Simulation summary

Q: What does AM05 give for Ta₂Zn₃Al₃ [Pmmm, #47]?
A: The density of states within about 0.2 eV of the Fermi energy is 0.328 states/eV per atom.

Task: estimate the DFT-LDA result for LaCoIr [Imma, #74] (pressure: 20 GPa).
Answer: density of states within about 0.2 eV of the Fermi energy 0.890 states/eV per atom

Q: What does GGA-PBEsol give for CoPd₂PtS₆ [R3̄, #148]?
A: The density of states within about 0.2 eV of the Fermi energy is 0.534 states/eV per atom.

Task: estimate the GGA-PBEsol result for Sc₃VRu₄ [R3̄m, #166].
Answer: density of states within about 0.2 eV of the Fermi energy 0.570 states/eV per atom

Task: estimate the HSE result for Fe₃Sn [P6₃/mmc, #194] (+1% [11̄00] uniaxial strain, lateral dimensions fixed).
Answer: density of states within about 0.2 eV of the Fermi energy 0.288 states/eV per atom, degree of spin polarisation around EF -17.56 % and highest spin magnetic moment among all atomic sites 2.968 μ_B
Experiment gives unstrained Fe3Sn (D0_19, P63/mmc) an ordered moment of 2.27 μB (for Fe, 77 K).

Task: estimate the rev-vdW-DF2 result for Zr2TiMoSi4 [Pm].
Answer: density of states within about 0.2 eV of the Fermi energy 0.580 states/eV per atom

Q: What does r²SCAN give for CoPtAl₂ [P2₁, #4] (uniaxial strain ∥ [100]: +0.75%)?
A: The density of states within about 0.2 eV of the Fermi energy is 0.227 states/eV per atom, the degree of spin polarisation around EF is -15.16 % and the highest spin magnetic moment among all atomic sites is 1.181 μ_B.

Q: What does r²SCAN give for PbZnTe₂ [P4/mmm, #123]?
A: The density of states within about 0.2 eV of the Fermi energy is 0.305 states/eV per atom.

Task: estimate the r²SCAN result for Nb₂NiSb [P2₁/m, #11].
Answer: density of states within about 0.2 eV of the Fermi energy 0.731 states/eV per atom, polycrystalline shear modulus in the Voigt-Reuss-Hill approximation 46.11 GPa, Young's modulus E in the Hill approximation 126.9 GPa, ν (Hill average) 0.376, vL (polycrystal) 5.129 km s⁻¹ and polycrystalline transverse sound velocity 2.290 km s⁻¹

Task: estimate the MS-PBEl result for TiRu₅Al₄ [P4/mmm, #123].
Answer: density of states within about 0.2 eV of the Fermi energy 0.731 states/eV per atom

Q: What does GGA-PBEsol give for Al₃As₂Sb [Immm, #71]?
A: The density of states within about 0.2 eV of the Fermi energy is 0.332 states/eV per atom, the polycrystalline shear modulus in the Voigt-Reuss-Hill approximation is 35.80 GPa, the Young's modulus E in the Hill approximation is 93.38 GPa, the ν (Hill average) is 0.304, the vL (polycrystal) is 5.071 km s⁻¹ and the polycrystalline transverse sound velocity is 2.691 km s⁻¹.

Task: estimate the r²SCAN result for IrGe [P6₃/mmc, #194].
Answer: density of states within about 0.2 eV of the Fermi energy 0.343 states/eV per atom, ⟨vF⟩ 8.781 10⁵ m/s, polycrystalline shear modulus in the Voigt-Reuss-Hill approximation 77.22 GPa, Young's modulus E in the Hill approximation 205.9 GPa, structural energy difference relative to the Pnma form 57.42 meV atom⁻¹ and ν (Hill average) 0.333